With r²SCAN, we obtain for Ta hopping along the Ir/TiN coincidence interface (Ir(111) ∥ TiN(111), Ti-terminated) (16:13 lattice match, 13.9° rotation, strains of 0.8% and 0.8% in TiN) (remark: this method missed its lab check; an idealized interface; metastable, as the host can rebuild around the defect) a migration barrier of the Ta_Ir–V_Ir complex in the [1̄01] direction of 2.93 eV and a migration barrier of the Ta_Ir–V_Ir complex in the [12̄1] direction of 2.93 eV.